DFT results

According to WC, Ga substituting for Al in Ti2Cu3Al in P63/mmc (1 in 6) has a mean density of states in a window of roughly ±0.4 eV centred on EF of 0.852 states/eV per atom, a spin polarisation of the electronic states near the Fermi level of 22.71 %, a total spin moment ms of the cell of 16.56 Bohr magnetons and a largest local magnetic moment (spin contribution) of 1.162 Bohr magnetons. According to rev-vdW-DF2, CaYPt₄Sn₂ in P6̄m2 has a mean density of states in a window of roughly ±0.4 eV centred on EF of 0.489 states/eV per atom.